Compound  Space group  Case  Method  Remark  Result
Al(CH3)2Cl adsorbed on Al-terminated RuAl(100) precovered with 5.6 Cl per nm²  -  1.07 nm² cell  optB88-vdW//rev-vdW-DF2  the same calculation in rev-vdW-DF2 missed its lab check on clean surfaces; the search may have missed a lower arrangement of the layer  adsorption energy (negative if bound) -1.73 eV; change in adsorption energy from the clean surface (positive if weaker) 0.06 eV
CoCl* on Al/Co-terminated CoAl(110) precovered with 5.5 C<sub>2</sub>H<sub>5</sub>/nm²  -  0.91 nm² cell  rev-vdW-DF2  the program warned about an electronic state; the search may have missed a lower arrangement of the layer  net Bader charge on the adsorbate -0.93 e; work function change on adsorption -0.15 eV; highest harmonic wavenumber of the adsorbate 351 cm-1
rutile germania  P4<sub>2</sub>/mnm  interstitial magnesium atom (Mg<sub>i</sub>), charge +2  HSE06 (partly with r2SCAN force constants) + T-matrix  not checked against measurements; the defect's scattering is probably a little low; a charged defect's resonance can depend on the cell's size  lowest resonant phonon-scattering frequency (sharp or broad, from the scattering phase shifts) 3.7 THz
perovskite modification of LaLuO<sub>3</sub>  -  (111) film at +2% biaxial strain, space group P21/c  HSE06 on r2SCAN+rVV10 geometries  not checked against measurements; 4f levels left out  computed band gap 6.5 eV